r2SCAN predicts that Ta<sub>3</sub>MgN in Cmcm has a heat of formation of -0.43 eV/atom.

SCAN predicts that Ti4InO3 in P63/mmc (remark: doubtful: it includes the strain energy of another functional's geometry) has a heat of formation of -2.02 eV/atom.

MACE-MPA-0 (machine-learned potential) predicts that MnPt<sub>2</sub>Li in Fm-3m (remark: not the ground state) has a heat of formation of -0.51 eV/atom.

PBEsol predicts that La2FePdGe4 in Amm2 (spins ferromagnetic) has a heat of formation of -0.74 eV/atom.

RPA@r2SCAN gives ordered SnS<sub>0.5</sub>Te<sub>0.5</sub> in P4/mmm a heat of formation of -0.28 eV/atom.

PBEsol predicts that Ba<sub>2</sub>IrRhTa<sub>2</sub>F<sub>2</sub> in P-4m2 has a heat of formation of -1.08 eV/atom.

LDA predicts that AuNi<sub>2</sub>In<sub>2</sub> in I4mm (remark: doubtful: it includes the strain energy of another functional's geometry) has a heat of formation of 0.04 eV/atom.

HSE06 predicts that Ni12AlBi3 in P4/mmm has a heat of formation of 0.01 eV/atom.

PBEsol predicts that BaTiP2 in Cmcm has a heat of formation of -1.03 eV/atom.

LDA predicts that BaCaMg4Bi4 in Cmmm (remark: doubtful: it includes the strain energy of another functional's geometry) has a heat of formation of -0.56 eV/atom.

N12 predicts that NbCo<sub>2</sub>Al<sub>5</sub> in I4/mmm has a heat of formation of -0.55 eV/atom.

MS2 predicts that In3Ga2P2As3 in Imm2 (remark: doubtful: it includes the strain energy of another functional's geometry) has a heat of formation of -0.26 eV/atom.

WC gives CdScSbS in R3m (remark: doubtful: it includes the strain energy of another functional's geometry) a heat of formation of -0.57 eV/atom.

PBEsol predicts that LaZrN<sub>2</sub> in R-3m has a heat of formation of -1.74 eV/atom.

PBEsol predicts that La<sub>3</sub>Al<sub>15</sub>Ge<sub>5</sub>O<sub>37</sub> in Cc (remark: doubtful: the cell isn't fully relaxed) has a heat of formation of -2.70 eV/atom.

PBEsol gives Sc<sub>2</sub>PtAl<sub>4</sub>Ge<sub>2</sub> in I4/mmm a heat of formation of -0.70 eV/atom.

MACE-MPA-0 (machine-learned potential) predicts that GdGaO<sub>3</sub> in Pm-3m has a heat of formation of -2.61 eV/atom.

PBEsol predicts that Cd<sub>4</sub>ZnS<sub>3</sub>Te<sub>2</sub> in Cm has a heat of formation of -0.52 eV/atom.

MACE-MPA-0 (machine-learned potential) gives HfCuGeSi in P4/nmm a heat of formation of -0.45 eV/atom.

HSE06 predicts that PtNi<sub>2</sub>Si<sub>4</sub> in R-3m has a heat of formation of -0.52 eV/atom.

mBEEF gives InAl3BAs5 in R3m a heat of formation of -0.31 eV/atom.

PBEsol gives Ni<sub>3</sub>Zn<sub>3</sub>Ga<sub>2</sub> in Pmmm a heat of formation of -0.25 eV/atom.

HSE06 gives Sr2IrBiO6 in P-1 (remark: not the ground state; doubtful) a heat of formation of -1.69 eV/atom.

r2SCAN predicts that Mo<sub>7</sub>Ni in P2/m (remark: doubtful: it includes the strain energy of another functional's geometry) has a heat of formation of 0.10 eV/atom.